formula, symmetry, system, theory, remark, result
Ta2WSiC4, No. 156, "+1.6% biaxial strain in (0001), no Poisson relaxation", GGA-PBEsol, -, "density of states within about 0.2 eV of the Fermi level 0.506 states/eV per atom; energy relative to the unstrained cell 9.367 meV/atom; mean in-plane stress, positive in tension 7.040 GPa"
Nb2Ni, No. 140, -, rVV10, -, density of states within about 0.2 eV of the Fermi level 1.229 states/eV per atom
MgZrCo4, F-43m, -, LAK, -, density of states within about 0.2 eV of the Fermi level 0.922 states/eV per atom; spin polarisation near the Fermi level -56.96 %; largest spin moment on one atom 1.829 μB
In4NAs3, R3m, -1.6% biaxial strain in the (0001) plane, optB88-vdW, -, "density of states within about 0.2 eV of the Fermi level 0.120 states/eV per atom; energy relative to the unstrained cell 4.533 meV/atom; mean in-plane stress, positive in tension -1.754 GPa"
NiPSe3, C2/m, "+3.6% biaxial strain in the (001) plane, other dimensions held", LDA, not the ground state, density of states within about 0.2 eV of the Fermi level 0.718 states/eV per atom; spin polarisation near the Fermi level 5.42 %; largest spin moment on one atom 0.781 μB
Ta2Nb2Pt, No. 8, "+3.6% [010] uniaxial strain, lateral dimensions fixed", HISS, -, "density of states within about 0.2 eV of the Fermi level 0.582 states/eV per atom; energy relative to the unstrained cell 20.05 meV/atom; uniaxial stress, positive in tension 10.22 GPa"
Ni2AuGa, No. 225, -, r²SCAN, -, density of states within about 0.2 eV of the Fermi level 0.551 states/eV per atom; mean Fermi velocity 5.749 10⁵ m/s
Zn2BC2, I4/mmm, -, HSE06, -, density of states within about 0.2 eV of the Fermi level 0.119 states/eV per atom; shear modulus (Hill average) 31.15 GPa; Young's modulus (Hill average) 86.74 GPa; elastic constant C11 192.9 GPa; elastic constant C12 111.5 GPa; elastic constant C13 51.71 GPa